Calculated properties

Within PBE, Mg2ZnSTe2 (space group P3m1, No. 156) is found to have a calculated density of 3.801 g/cm3, an average nearest-neighbour interatomic distance of 2.603 Å, a cell parameter a of 4.335 Å, a cell length c of 10.77 Å and an average distance from the Mg site to its 4 nearest neighbors of 2.715 Å.

Within PBE, BaCaZrTiO6 (space group F-43m, No. 216) is found to have a calculated density of 5.099 g/cm3, an average nearest-neighbour interatomic distance of 2.166 Å, a cell parameter a of 8.130 Å and an average distance from the Ba site to its 12 nearest neighbors of 2.875 Å.